DFT results

[r2SCAN meta-GGA] germanium telluride in R3m, polar rhombohedral structure, in uniaxial strain normal to (11-20), lateral lattice held (remark: on a k-mesh that may miss the band edges): calculated bandgap under a tensile strain of 0% = 0.59 eV, calculated bandgap under a tensile strain of 1.2% = 0.54 eV, calculated bandgap under a tensile strain of 3% = 0.46 eV
[r2SCAN meta-GGA] silicon carbide in P63mc, (0001) cleavage with H occupying interstitial sites on the fracture plane, 4H polytype, 6.1 H per nm² or 1 per 2 primitive cells of the plane, neutral cell, cut between atomic planes 1.89 Å apart, with Si outermost on one side and C on the other (remark: on a k-mesh that may miss the band edges): calculated energy gap Eg with the separation across the cleavage plane rigidly increased by 0.25 Å = 0.00 eV, calculated energy gap Eg with the separation across the cleavage plane rigidly increased by 0.45 Å = 0.00 eV, calculated energy gap Eg with the separation across the cleavage plane rigidly increased by 0.5 Å = 0.00 eV, calculated energy gap Eg with the separation across the cleavage plane rigidly increased by 0.65 Å = 0.00 eV, calculated energy gap Eg with the separation across the cleavage plane rigidly increased by 0.9 Å = 0.00 eV, calculated energy gap Eg with the separation across the cleavage plane rigidly increased by 1.4 Å = 0.00 eV
[HSE06 on r2SCAN geometries] SnO2 in P42/mnm, rutile-type structure, in shear on (110) along [001], other stresses relaxed (remark: on a coarse k-mesh that may miss the band edges): Eg at σ_max(r2SCAN) = 2.11 eV
[r2SCAN meta-GGA] silicon in P63/mmc, cleavage fracture on (10-10) planes, hexagonal-diamond structure, cut between atomic planes 2.21 Å apart (remark: on a k-mesh that may miss the band edges): calculated energy gap Eg with the separation across the cleavage plane rigidly increased by 0.15 Å = 0.55 eV, calculated energy gap Eg with the separation across the cleavage plane rigidly increased by 0.3 Å = 0.42 eV, calculated energy gap Eg with the separation across the cleavage plane rigidly increased by 0.45 Å = 0.25 eV, calculated energy gap Eg with the separation across the cleavage plane rigidly increased by 0.6 Å = 0.06 eV, calculated energy gap Eg with the separation across the cleavage plane rigidly increased by 0.8 Å = 0.00 eV, calculated energy gap Eg with the separation across the cleavage plane rigidly increased by 1.05 Å = 0.00 eV